Simulation summary

r²SCAN+rVV10 with HSE06 band edges run on Cd2GeSiAs4 (I-4, #82), substitutional C impurity at the As site, in the growth that favours it most finished: formation energy ΔEf with the Fermi level at the center of the bandgap = 2.46 eV
r²SCAN+rVV10 with HSE06 band edges run on CsNaTe (P4/nmm), Sb on Te's site, in the growth that favours it most finished: formation energy ΔEf with the Fermi level at the center of the bandgap = 0.66 eV